compound  space group  case  functional  remark  result
bare Cu(111)  -  bis(ethylcyclopentadienyl)ruthenium adsorbed on a full inhibitor layer of 3-hexyne (bound by hexyne → C6H9* + ½ H2; 2.7 per nm²), less one molecule per cell,, 1.48 nm² cell  rev-vdW-DF2//r²SCAN+rVV10  not checked against measurements  non-dissociative adsorption energy (negative if bound) -0.89 eV
B-substituted wurtzite GaN (16.7% cation-site substitution)  -  (0001) film at +1% biaxial strain, one quasi-random Ga40B8N48 cell  LDA  not checked against measurements; linear only in small strains  open-circuit longitudinal sound velocity along the c axis 8.28 km s⁻¹
tungsten carbide  P-6m2, #187  freestanding 1.26-nm-thick (10-10)-oriented thin film, 10 atomic layers, unlike faces with the top one C-terminated, 300 K, current along [1-210]  PBEsol on rescaled r²SCAN geometries  not checked against measurements; functionals differ widely on its moments  Sharvin conductance per width G$_{Sh}$/W at a Fermi-level offset of -0.2 eV 14.5 G₀/nm; Sharvin conductance per width G$_{Sh}$/W at a Fermi-level offset of -0.1 eV 13.5 G₀/nm; Sharvin conductance per width G$_{Sh}$/W at a Fermi-level offset of +0.1 eV 10.7 G₀/nm; Sharvin conductance per width G$_{Sh}$/W at a Fermi-level offset of +0.2 eV 8.79 G₀/nm
amorphous HfO2 with 6.7 OH per nm²  -  reaction BuCCH → C6H9* + H* (by C-H scission; BuCCH = 1-hexyne), 1.19 nm² cell  optB88-vdW//r²SCAN+rVV10  not checked against measurements; one patch of a glass that a learned potential made  ΔE$_{rxn}$ (separated reactants → adsorbed products) -0.33 eV
9R lithium  R-3m, #166  r2SCAN structure  HSE06 + Boltzmann transport with a constant mean free path  the same calculation in r2SCAN missed its lab check  normal Hall coefficient at 295 K (low field along a, negative for n-type conduction) -1.16 ×10⁻¹⁰ m³/C; ordinary Hall coefficient R$_0$ in the low-field limit (T = 295 K, H ∥ c, negative for electrons) -0.798 ×10⁻¹⁰ m³/C; 295 K ordinary Hall coeff. (low field, avg. over directions, − for electrons, + for holes) -1.04 ×10⁻¹⁰ m³/C
originally adsorbate-free Si(100) with buckled dimer rows in p(2×2) order, with 13.5 Cl nm⁻² added by adsorption  -  1.18 nm² cell  r²SCAN+rVV10  a rebuilt layer, which a real surface needn't reach  Bader charge before modification (mean), lifted surface Si bonded to 3 added Cl 0.32 e; mean Bader charge on the modified surface, lifted Si bonded to 3 added Cl 2.25 e
amorphous InGaZnO4 of low density (5.53 g/cm³)  -  O atom (neighbours Zn at 2.00 Å (which has 4 O), Zn at 2.04 Å (4 O), In at 2.14 Å (5 O), In at 2.20 Å (4 O); 3.53 Å from the defect) at an O vacancy holding one H (charge 0; as H on metal; the missing O was bonded to 3 In and 1 Zn; nearest metals In at 1.8 Å, Zn at 2.2 Å, In at 2.5 Å, In at 2.7 Å and In at 2.8 Å)  HSE06 on r²SCAN geometries  not checked against measurements; a learned potential made the glass; it may ionize in a larger cell; this form is never the stable one in HSE06  isotropic ¹⁷O hyperfine constant a$_{iso}$ -92.0 MHz; principal value of A(¹⁷O) with the smallest magnitude -78.0 MHz; ¹⁷O hyperfine tensor eigenvalue of second-largest magnitude -78.0 MHz; largest-magnitude principal value of the ¹⁷O hyperfine tensor -121 MHz
aq. H$_2$O$_2$ oxidation of GeH(OH)$_2$-SiH$_3$ (Ge-Si bond, SiGe cluster model)  -  3 further explicit waters, etchant at 1 mol/L, multistep oxidation  ωB97M-V/SMD//B3LYP-D4  this method missed its lab check; no saddle was found, so a constrained structure stands in for it  relative Gibbs energy of the third transition state (Si-O bond formation, 25 °C, separated reactants = 0) 38.0 kJ mol⁻¹